## SiH₃OH adsorbate on Mo(110)
rev-vdW-DF2 results
remark: some starts fell apart, so it may be short-lived
minimum adsorbate–surface Si–Mo distance: 2.50 Å
minimum adsorbate–surface H–Mo distance: 1.81 Å
oxygen–hydrogen bond length in the adsorbate: 0.97 Å
oxygen–silicon bond length in the adsorbate: 1.65 Å
maximum Si-H bond length within the adsorbate: 1.77 Å

## cyclo[CH(SiCl2)CHCHCHCH] adsorbed on Si-terminated Mo3Si(110)
rev-vdW-DF2 results
minimum adsorbate–surface Si–Mo distance: 2.53 Å
minimum adsorbate–surface C–Mo distance: 2.20 Å
minimum adsorbate–surface C–Si distance: 1.97 Å
chlorine–silicon bond length in the adsorbate: 2.12 Å
silicon–carbon bond length in the adsorbate: 1.91 Å
largest C-C bond length inside the adsorbate: 1.55 Å

## SiH2I adsorbed on Si-terminated tetragonal MoSi2(112) precovered with 19.4 Mo per nm², 1.24 nm² cell
rev-vdW-DF2 results
remark: the surface itself rearranges; an adsorbed state may be short-lived
minimum adsorbate–surface Si–Mo distance: 2.44 Å
minimum adsorbate–surface H–Mo distance: 1.92 Å
minimum adsorbate–surface I–Mo distance: 2.83 Å
maximum Si-H bond length within the adsorbate: 1.67 Å
silicon–iodine bond length in the adsorbate: 2.67 Å